DFT results

r2SCAN+rVV10 gives a sheet of BiSbSTe2 [R3m] (2 layers) (remark: doubtful) an electron affinity (EA) of 4.37 eV.
DFT-PBE gives a (110)-oriented Na2PS3 surface [C2/m] (d_slab = 11.1 Å) an electron affinity (EA) of 2.12 eV.
DFT-PBEsol predicts that a (11-20)-oriented ferroelectric lithium metatantalate surface (d_slab = 10.3 Å) has an electron affinity (EA) of 3.34 eV.
DFT (LDA) gives a neutral tellurium vacancy defect (v(Te)) (site 8 of 9) in a sheet of Bi2Sb4Te9 (supercell of 30 atoms) an electron affinity (EA) of 4.64 eV.
PBE+D3(BJ) predicts that a (11-20)-oriented ZnHgSSe surface [P3m1] (d_slab = 4.1 Å) has an electron affinity (EA) of 3.94 eV.
vdW-DF-cx gives a sheet of zinc(II) chloride (ZnCl2) [P42/nmc] (1L) an electron affinity (EA) of 3.26 eV.
PBE+U predicts that a (100) film of MnCoF4 (thickness ≈ 10 Å, indexed as {110} in the underlying tetragonal cell) (remark: not the ground state) has an electron affinity (EA) of 3.85 eV.
HSE03 gives the (11-20) surface of TiSiC2 [P3m1] (4.9 Å film) an electron affinity (EA) of 3.53 eV.
PBE+D3(BJ) gives a sheet of Sn2Pt2S7Se [Cm] (1 layer) (remark: doubtful) an electron affinity (EA) of 4.69 eV.
DFT (LDA) gives a sheet of ordered Sb2S1.5Se1.5 [Pm] (2-layer slab) an electron affinity (EA) of 4.35 eV.
optB88-vdW gives a (110)-oriented CsSc3Au2Te6 surface [C2/m] (d_slab = 8.0 Å) an electron affinity (EA) of 4.22 eV.
PBE+D3(BJ) predicts that a sheet of Sb2Te3 [Pnma] (1 layer) has an electron affinity (EA) of 4.02 eV.